formula, symmetry, case, method, remark, result
HfTi4NbN6, P3m1, "neutral Hf-on-Ti antisite defect (site 1 of 4), relative to the pure elements, supercell of 48 atoms", DFT (LDA), doubtful: it includes the strain energy of another functional's geometry, E_form -0.1 eV
Zr3NbGa2C2, P3m1, "(11-20) surface, 8.1 Å film", DFT (r2SCAN), -, work function 3.0 eV